Calculated properties

crystal & space group & system & functional & remark & result \\
\hline
amorphous In-Ga-O with In:Ga = 3:1 & - & O atom (bonded to 4 In; 3.49 Å from the defect) at interstitial H (charge -1; as a hydroxyl; nearest metals In at 2.6 Å, In at 2.6 Å, In at 3.2 Å, Ga at 3.2 Å and In at 3.3 Å) & LAK on r2SCAN geometries & such values missed their lab check; a learned potential made the glass; it may ionize in a larger cell; metals trap two of the electrons, and in HSE06 such forms are almost never as stable as charge +1 & ¹⁷O quadrupole coupling constant (C_Q) -1.59 MHz \\
β-Si$_3$N$_4$(0001) with mixed NH$_2$ (6.0 per nm²) and NH (6.0 per nm²) termination & - & reaction N-AlCl2* + NH3 → N-AlCl(NH2)* + HCl (co-reactant's ligand exchange; following N-H* + AlCl3 → N-AlCl2* + HCl; the grafted Al is bonded to one N and two NH2 of the surface), in-plane supercell area 1.50 nm² & r2SCAN+rVV10 & not checked against measurements & E$_{ads}$ before reaction (negative = bound) -0.44 eV; overall reaction energy, from separated reactants to separated products 1.26 eV; ΔE$_{rxn}$ from the separated reactants to the separated products, at the most favourable site found 0.93 eV; E$_{rxn}$ with the gaseous product still adsorbed, relative to the separated reactants -0.14 eV; energy cost of desorbing the gaseous product from the surface 1.40 eV \\
amorphous In-Zn oxide (In:Zn = 5:1) & - & O atom (bonded to 3 In and 1 Zn; 3.20 Å from the defect) at an O vacancy holding two H (charge +2; as one H on metal and a hydroxyl; the missing O was bonded to 4 In and 1 Zn; nearest metals Zn at 2.0 Å, In at 2.3 Å, In at 2.6 Å, In at 2.7 Å and In at 2.8 Å) & r²SCAN & not checked against measurements; a learned potential made the glass; without the cell's charged background, about 0.2 eV higher per unit of positive charge; with the core hole its sign may differ & initial-state O 1s core-level binding energy shift relative to the O average in the defect-free film 0.44 eV; ΔE$_B$(O 1s, initial state) with respect to the same site in the defect-free cell 0.09 eV \\
(30$\bar{3}$2)[1$\bar{2}$10] STGB in hcp Os & - & - & PBEsol with spin–orbit coupling + Landauer transport & the same calculation in r2SCAN missed its lab check & specific resistance 1.07 fΩ m²; average probability of electron reflection 56.4 %; conductance per area from the Landauer formula 0.5284 ×10¹⁵ S/m² \\
CH$_3$CH$_2$OH/Ni(111) adsorption system & - & - & rev-vdW-DF2 & - & nearest-neighbour O_ads–Ni_surf distance 2.11 Å; maximum C–H bond distance in the adsorbate 1.11 Å; C–C bond length in the adsorbate 1.51 Å; C–O bond length in the adsorbate 1.46 Å; O–H bond length in the adsorbate 0.98 Å \\
BN & F-43m & Cl on N's site, charge +2, no free-carrier scattering & PBEsol (partly with r2SCAN force constants) + T-matrix and Boltzmann transport & the same calculation in r2SCAN missed its lab check on dopants that give free carriers; the defect's scattering is probably a little low; from a small supercell, whose images affect the defect strongly & phonon thermal conductivity at 300 K and a defect density of 1 × 10¹⁷ cm⁻³ 867 W/m·K; lattice thermal conductivity at 300 K for a defect concentration of 1 × 10¹⁸ cm⁻³ 851 W/m·K; lattice thermal conductivity at 300 K for a defect concentration of 1 × 10¹⁹ cm⁻³ 745 W/m·K; lattice thermal conductivity κ$_L$ (300 K, 1e20 defects/cm³) 452 W/m·K; lattice thermal conductivity at 300 K for a defect concentration of 1 × 10²¹ cm⁻³ 194 W/m·K \\
F/NiSi(010) (coverage 3.5 atoms nm⁻², clean starting surface, Pnma cell with b shortest) & - & 1.13 nm² slab cell & rev-vdW-DF2//r2SCAN+rVV10 & the starting surface has a lower form & electron work function 5.63 eV; change in surface work function compared with the surface before modification 0.76 eV \\
the aqueous cleavage of the Si-C bond of Si(CH2SiH3)2(OH)-CH2SiH3 (a cluster model of SiC or SiCO) by HF & - & 3 further explicit waters, etchant at 1 mol/L, dissociative path & ωB97M-V/C-PCM//B3LYP-D4 & this method missed its lab check; no saddle was found, so a constrained structure stands in for it & ΔG of TS3 vs. separated reactants (Si-F bond forming, 3 H transfers, 25 °C) 134.2 kJ mol⁻¹ \\
one Rh atom adsorbed on 6% biaxially tensile-strained free-standing monolayer h-BN with a single B vacancy & - & in its adsorbed configuration & r2SCAN+rVV10 & - & Bader partial charge of rhodium 0.90 e; Hirshfeld magnetic moment of Rh 0.00 μB; net spin moment 0 μB; shortest rhodium–nitrogen distance 1.92 Å \\
amorphous SiO2 with 4.1 OH per nm² & - & reaction O-H* + HfCp(NMe2)3 → O-Hf(C5H5)(NMe2)2* + HNMe2 (HfCp(NMe2)3 = (cyclopentadienyl)tris(dimethylamido)hafnium) at a full inhibitor layer of trimethoxy(phenyl)silane (bound by SiPh(OMe)3 + H* → SiC8H11O2* + CH4O; 2.1 per nm²), 1.45 nm² cell & r2SCAN+rVV10 & an unconfirmed saddle; one patch of a glass that a learned potential made; the slab has a lower form & interatomic distance between the reacting hydrogen and nitrogen atoms at the transition state 1.04 Å; interatomic distance between the reacting hafnium and oxygen atoms at the transition state 2.97 Å; interatomic distance between the reacting oxygen and hydrogen atoms at the transition state 1.72 Å; interatomic distance between the reacting hafnium and nitrogen atoms at the transition state 2.28 Å \\
a-InGaZnO$_4$ (cooling rate 3 K/ps) & - & Ga atom (bonded to 4 O; 3.30 Å from the defect) at interstitial H (charge -1; as H on metal; nearest metals Zn at 1.7 Å, Ga at 1.8 Å, Ga at 3.0 Å, Zn at 3.3 Å and Ga at 3.3 Å) & r²SCAN & not checked against measurements; a learned potential made the glass; usually not the lowest form at this charge; includes a lasting rearrangement of the glass; without the cell's charged background, about 0.2 eV higher per unit of positive charge; with the core hole its sign may differ & initial-state Ga 1s core-level binding energy shift relative to the Ga average in the defect-free film -0.45 eV; ΔE$_B$(Ga 1s, initial state) with respect to the same site in the defect-free cell -0.15 eV \\
amorphous Al$_2$O$_3$ surface with an OH density of 7.2 nm⁻² & - & reaction [C8H17S]* + MoCl5 → Cl* + [C8H17S]MoCl4 at a full inhibitor layer of 1-octanethiol (bound by OctSH + OH* → C8H17S* + H2O; 4.5 per nm²), in-plane cell area 1.11 nm² & optB88-vdW//r2SCAN+rVV10 & not checked against measurements; one patch of a glass that a learned potential made; the separated products may be too high; the slab has a lower form & energy of the separated products relative to the separated reactants 0.22 eV \\
one Mo atom on free-standing monolayer 1H-MoSe2 with one Se vacancy in the upper face & - & at the transition state for passing through & r2SCAN+rVV10 & the top is a crossing of two electronic states & ΔE$_{def}$(sheet) 2.07 eV \\
MnP-type MoAs & - & structure optimized with r2SCAN, axes chosen so that c > a > b & r²SCAN & - & ballistic conductance per unit area across the (001) plane 0.311 ×10¹⁵ S/m²; ballistic conductance per unit area across the (100) plane 0.449 ×10¹⁵ S/m²; ballistic conductance per unit area across the (010) plane 0.411 ×10¹⁵ S/m²; ballistic conductance per unit area across the (110) plane 0.421 ×10¹⁵ S/m²; ballistic conductance per unit area across the (101) plane 0.392 ×10¹⁵ S/m²; ballistic conductance per unit area across the (011) plane 0.396 ×10¹⁵ S/m² \\
process BH$_2$(AsH$_3$)(g) + e⁻ → BH(AsH$_3$)⁺(g, rearranged) + H(g) + 2e⁻ & - & - & B2GP-PLYP-D3(BJ)//ωB97X-D3(BJ) & not checked against measurements; the neutral has a lower form & thermochemical reaction threshold ΔE(0 K) 10.45 eV \\
P42/nmc tetragonal HfO$_2$ containing 50% zirconium on the metal sites & - & stress-free, Hf$_{16}$Zr$_{16}$O$_{64}$ SQS supercell, one configuration & HSE06 & the same calculation in r2SCAN+rVV10 missed its lab check; functionals disagree widely & mean static relative permittivity at constant strain 63.0; lowest eigenvalue of the clamped static dielectric tensor 17.8; ε$_2$^S (static, ε$_1$^S ≤ ε$_2$^S ≤ ε$_3$^S, principal values) 85.3; maximum principal static dielectric constant, strain-clamped 85.9 \\
Rh(acac)2(ad) + H(ad) → Rh(acac)(ad) + acacH(ad) on the (211) face of rhodium & - & Hacac: acetylacetone (enol), acac: acetylacetonate & harmonic transition-state theory on rev-vdW-DF2 & this method missed its lab check on barriers; only an estimate, as no saddle converged & log10 of the forward rate constant in s⁻¹ at 200 °C, per site at unit coverages -4.1; log10 of the forward rate constant in s⁻¹ at 300 °C, per site at unit coverages -1.2; log10 of the forward rate constant in s⁻¹ at 400 °C, per site at unit coverages 0.9; log10 k$_b$ (s⁻¹ per site, unit coverages) at 300 °C -0.7 \\
unimolecular decomposition of YOCl(g) to YO(g) and Cl(g) & - & - & ωB97M-V//ωB97X-D3(BJ) & not checked against measurements & bond dissociation energy at 0 K 4.79 eV \\
fluorinated wurtzite ZnO(10-10), with 11.9 F per nm² & - & reaction Zn* + 2 F* + THF(g) → Zn vacancy + ZnF2(THF)(g) at a top Zn atom (originally bonded to 4 F and 1 O), 1.34 nm² cell & r2SCAN+rVV10 & not checked against measurements; the surface is metastable, as it has a lower form & overall energy of reaction per atom etched 1.86 eV \\
zinc- and tantalum-codoped wurtzite GaN, with 16.7% and 8.33% of cation sites occupied, respectively & - & stress-free, Ga$_{36}$Zn$_8$Ta$_4$N$_{48}$ SQS supercell, one configuration & r2SCAN+rVV10 & not checked against measurements & √(C$_{33}$^D/ρ) 7.29 km/s \\
adsorbed atomic cobalt on Co/Si-terminated CoSi$_2$(110) & - & slab cell with a surface area of 1.21 nm² & rev-vdW-DF2 & - & Φ(θ = 0.8 nm⁻²) 5.11 eV; mean Bader charge per adsorbate at 0.8 per nm² -0.25 e; Φ(θ = 2.5 nm⁻²) 4.99 eV; mean Bader charge per adsorbate at 2.5 per nm² -0.42 e; Φ(θ = 4.9 nm⁻²) 5.02 eV; mean Bader charge per adsorbate at 4.9 per nm² -0.40 e \\
amorphous In2O3 & - & In atom (bonded to 6 O; 3.56 Å from the defect) at an O vacancy holding two H (charge +2; as one H on metal and a hydroxyl; the missing O was bonded to 4 In; nearest metals In at 1.9 Å, In at 2.2 Å, In at 2.3 Å, In at 2.5 Å and In at 3.7 Å) & LAK on r2SCAN geometries & such values missed their lab check, which had only other elements; a learned potential made the glass & C_Q (e²qQ/h) of ¹¹⁵In 138 MHz \\
m-ZrO$_2$($\bar{1}$11) hydroxylated with 4.5 bridging OH nm⁻² & - & reaction O-H* + butanal → O-(butanal·H)*, in-plane cell area 1.33 nm² & r2SCAN+rVV10 & this method missed its lab check on barriers; includes a rearrangement of the surface & reaction barrier from the adsorbed state 0.63 eV \\
charge-compensated Ca-doped tetragonal HfO$_2$ (P42/nmc) with Ca on 6.25% of cation sites and vacancies on 3.12% of O sites & - & film constrained in plane to the (111) net of the polar phase, biaxially strained by +2%, own lowest-energy orientation, alloy modeled by one Hf$_{30}$Ca$_2$O$_{62}$ SQS & r2SCAN+rVV10 & not checked against measurements; the tetragonal cell is distorted, and is tetragonal only on average & one third of the trace of the optical dielectric tensor 4.62 \\
transition state in the aqueous oxidation of the Ge-Ge bond of GeH(GeH3)(OH)-GeH3 (a cluster model of germanium) by HO2⁻ & - & 3 further explicit waters, etchant at 1 mol/L, one-step oxidation; at this point: 2 Ge-O bonds form, Ge-Ge breaks, O-O breaks and H transfer & B3LYP-D4/C-PCM & - & d(Ge–Ge) for the bond to the leaving group 2.635 Å; imaginary-mode frequency ν$_i$ (magnitude) 467 cm^-1; bond-forming Ge–O distance 1.913 Å; ∠(incoming group···central atom–leaving group) 67 ° \\
the reaction CH3CH* → CH3* + CH* on Mo(110) & - & - & harmonic transition-state theory on RPBE//rev-vdW-DF2 & - & log10 k$_f$(200 °C) in s⁻¹ 3.7; log10 k$_f$(300 °C) in s⁻¹ 5.5; log10 k$_f$(400 °C) in s⁻¹ 6.7; log10 k$_b$ (s⁻¹ per site, unit coverages) at 300 °C -2.0 \\
amorphous mixed oxide of indium, gallium and zinc in the atomic proportions 1:1:2 & - & O atom (neighbours Ga at 1.86 Å (which has 4 O), Zn at 1.99 Å (4 O), In at 2.17 Å (4 O), Zn at 2.21 Å (5 O); 3.74 Å from the defect) at an O vacancy (charge 0; the missing O was bonded to 2 In and 2 Zn; nearest metals Zn at 1.7 Å, In at 1.8 Å, In at 2.5 Å, Zn at 2.6 Å and Zn at 3.5 Å) & r2SCAN ΔSCF & not checked against measurements; a learned potential made the glass & O 1s core-level shift (CLS) from the mean O binding energy in the pristine film -0.32 eV \\
unsupported ultrathin film of rutile-phase TiO$_2$ (P42/mnm) consisting of 4 cation planes parallel to (110) & - & 2 by 1 cell, top and bottom faces each with 2 × (peroxidic O added) per 38 Å² cell & r2SCAN on r2SCAN+rVV10 geometries & not checked against measurements; these methods wrongly put other TiO2 phases below rutile & total energy minus the energies of bulk rutile (P42/mnm) and isolated O$_2$ at 0 K 432.2 meV per cation \\
thermal ALD of Ru on Ru(0001) from Ru(cymene)(chd), then O2, then CH3OH & - & doses: 10 Pa for 2 s then 100 Pa for 10 s then 100 Pa for 10 s, with 5 s purges, chd: 1,3-cyclohexadiene, cymene: p-cymene & a mean-field microkinetic model on r2SCAN+rVV10//rev-vdW-DF2 (worse than guessing on published processes) & this model missed its lab check; the model has no sink for the precursor's carbon, so any that stays limits growth; no growth of Ru, with solid RuO2 favoured; that may be false, as this functional puts deposition too far uphill & net growth per cycle of ruthenium at a deposition temperature of 100 °C 0.00 atoms/nm² \\
unimolecular gas-phase decomposition of N(OH) to N + OH & - & - & B2GP-PLYP-D3(BJ)//ωB97X-D3(BJ) & not checked against measurements & bond dissociation energy at 0 K 2.98 eV \\
Mo(C$_6$H$_6$)$_2$(g) + 2/3 Si$_3$H$_8$(g) → MoSi$_2$(s) + 2 C$_6$H$_6$(g) + 8/3 H$_2$(g) & - & - & CCSD(T) with measured sublimation enthalpies and rev-vdW-DF2's formation energy of the solid & - & enthalpy of reaction at 298 K -3.80 eV \\
Ru$_2$P & Pnma & structure optimized with r2SCAN, axes chosen so that c > a > b & r2SCAN with spin–orbit coupling & - & average Fermi velocity 1.98 ×10⁵ m/s \\